Simulation summary

Compound & Space group & Method & Mixing enthalpy with respect to I-42d CuInS2 and I-42d AgInS2 [meV/atom] \\
\hline
CuAgIn2S4 & I-4 & LDA & 3.339 \\